DFT results

cubic Ge$_{6}$Lu$_{4}$Ru$_{7}$ [Im$\bar{3}$m], neutral ruthenium on the lutetium site, 34-atom cell, from the pure elements by PET-MAD-S 1.6 (machine-learned potential) => formation energy E$_{f}$ 2.95 eV
tetragonal LiNa$_{2}$S$_{4}$Ta [P$\bar{4}$2m], molybdenum on the tantalum site, 1 in 4 by SOGGA => substitution energy 2.30 eV
tetragonal Co$_{3}$Hf$_{2}$Zr [P4/mmm], (110) face, 4.4 Å film by GGA-PBEsol => D(E) averaged from about 0.2 eV below to about 0.2 eV above E$_{F}$ 0.774 states/eV per atom, largest atomic spin magnetic moment 0.000 μB
tetragonal Co$_{6}$Ga$_{4}$LiZn [I4/mmm] by HSE => E$_{f}$ 0.08 eV/atom
hexagonal PtSi$_{2}$Y$_{3}$Zn$_{3}$ [P$\bar{6}$2m] by GGA-PBEsol => volume 18.6 Å3/atom
monoclinic NOTa [C2/m], (001) face, 19.2 Å film by optB88-vdW => valence band maximum below the vacuum level 6.16 eV
orthorhombic AlGa$_{5}$Mn$_{6}$ [Cmmm] by r²SCAN => lattice parameter a 3.797 Å, lattice parameter b 11.39 Å, c-axis length 7.486 Å, crystallographic density D$_{x}$ 7.234 g/cc, average nearest-neighbor distance ⟨d$_{NN}$⟩ 2.661 Å, minimum interatomic distance 2.654 Å
hexagonal Pd$_{6}$SiSn$_{2}$ [P$\bar{6}$2m], (10$\bar{1}$0) face, 12.0 Å film by HSE => theoretical energy band gap 0.00 eV
La2Pt4InSi3 [C222], Ge substituting for Si (4-fold site), 1 in 9 by vdW-DF (remark: doubtful: it includes the strain energy of another functional's geometry) => substitution energy -0.12 eV
tetragonal ordered Rb0.8K0.2F [I4/mmm] by GAM (remark: doubtful: it includes the strain energy of another functional's geometry) => E$_{f}$ -2.68 eV/atom
orthorhombic AuKO$_{2}$ [Cmcm], neutral lithium interstitial, 48-atom cell by GGA-PBEsol (remark: doubtful: the moment doesn't fit the electron count, so bands are partly filled on this k-mesh) => net spin magnetic moment per cell 0.750 μB, largest atomic spin magnetic moment 0.074 μB
monoclinic Ir$_{7}$La$_{3}$Pd$_{2}$ [C2/m], silver on the iridium site (6-fold site), 1 in 21 by r2SCAN+D3(BJ)+SOC => D(E) averaged from about 0.4 eV below to about 0.4 eV above E$_{F}$ 0.699 states/eV per atom
cubic HK [Fm$\bar{3}$m], neutral hydrogen vacancy, 32-atom cell, K-rich by LDA (remark: doubtful: it includes the strain energy of another functional's geometry) => formation energy E$_{f}$ 0.61 eV
trigonal Pt$_{2}$Se$_{8}$SnTi [P3m1] by optB88-vdW => D(E) averaged from about 0.4 eV below to about 0.4 eV above E$_{F}$ 0.232 states/eV per atom
cubic O$_{12}$Sr$_{4}$TaTi$_{3}$ [Im$\bar{3}$m], neutral strontium vacancy, 40-atom cell, from the pure elements by r2SCAN+D3(BJ) => formation energy E$_{f}$ 4.18 eV
cubic AgLaPt$_{4}$ [F$\bar{4}$3m], copper on the platinum site, 1 in 16 by HSE (remark: doubtful) => substitution energy 0.64 eV
SrGe2O5 [P-1] by rigid-ion Morse (force field) (remark: doubtful) => volume 12.4 Å3/atom
SnGe9Si2 [P-4m2], neutral Sn vacancy, 48-atom cell, from the pure elements by GGA-PBEsol (remark: doubtful) => formation energy E$_{f}$ 1.42 eV
triclinic F$_{5}$OTiTl$_{3}$ [P1], zirconium on the titanium site, 1 in 4 by r²SCAN => substitution energy -0.90 eV
Hf3TaNi2 [Fmm2], (110) surface, 6.6 Å film by r²SCAN => D(E) averaged from about 0.2 eV below to about 0.2 eV above E$_{F}$ 1.008 states/eV per atom
HfCo4Ge6 [I-42m], (100) surface, 9.2 Å film by GGA-PBEsol => D(E) averaged from about 0.2 eV below to about 0.2 eV above E$_{F}$ 0.692 states/eV per atom
orthorhombic CdS$_{2}$Zn [Pmn2$_{1}$], (110) face, 10.2 Å film by r2SCAN+rVV10+SOC (remark: doubtful: it includes the strain energy of another functional's geometry) => surface energy γ 0.53 J m⁻²
tetragonal K$_{2}$O$_{4}$OsRb [I$\bar{4}$m2], (100) face, 6.3 Å film by WC => largest atomic spin magnetic moment 0.556 μB
monoclinic S$_{2}$Se$_{2}$VW [Pm], neutral vanadium on the tungsten site (site 2 of 2), 24-atom cell by SOGGA => D(E) averaged from about 0.4 eV below to about 0.4 eV above E$_{F}$ 0.446 states/eV per atom, spin polarisation in the vicinity of the Fermi level -11.42 %, net spin magnetic moment per cell 3.16 μB, largest atomic spin magnetic moment 0.727 μB